{"formula": "beta-TeI(31-5) surface", "xc": "r²SCAN+rVV10", "E_surf [J m-2]": 0.20}
{"formula": "Fe4ZrGe2", "sg": "No. 58", "xc": "DFT (r2SCAN)", "theoretical density [g/cm³]": 7.66, "energy above the convex hull of competing phases [meV per atom]": 42, "E_coh per atom [eV/atom]": 4.85, "electronic density of states at the Fermi level N(E_F) [per eV per atom]": 0.43}
{"formula": "SiC2N4", "sg": "No. 224", "xc": "diffusion Monte Carlo on cohesion (with LDA's fixed nodes)", "diffusion Monte Carlo cohesive energy [eV/atom]": 5.75}
{"formula": "η-Ni6Mo6C", "xc": "DFT (r2SCAN)", "ΔE_f [eV/atom]": -0.08}
{"formula": "Mn13Cu11O32", "sg": "No. 146", "xc": "r²SCAN+U", "ΔE_f [eV/atom]": -1.50}
{"formula": "Pr4CoSn8", "sg": "Pmm2", "xc": "DFT (r2SCAN)", "modulus of elasticity in shear [GPa]": 37, "Young's modulus of elasticity [GPa]": 92}
{"formula": "Pd12Y2Ge7", "sg": "No. 147", "xc": "DFT (r2SCAN)", "modulus of elasticity in shear [GPa]": 49, "Young's modulus of elasticity [GPa]": 132}
{"formula": "Ag2Tl2GeTe4", "sg": "No. 13", "xc": "hybrid DFT (HSE06)", "computed electronic band gap [eV]": 0.00}